We ran MS0 on Sn substituting for P in HfP2S6 in Fdd2 (1 in 8) and found that its computed largest spacing between adjacent energy levels near the Fermi level is 2.498 eV and its computed gap between the highest occupied and lowest unoccupied levels is 0.000 eV.